Calculated properties

Calculations on LuAl2Si2 (P-3m1) (-0.8% biaxial strain in the (0001) plane) with DFT (r2SCAN) yield an average DOS within approximately ±0.2 eV of the Fermi level of 0.289 states/eV per atom, a ΔE vs. the undeformed cell of 1.240 meV per atom and an average in-plane normal stress (+ tensile, − compressive) of -1.379 GPa.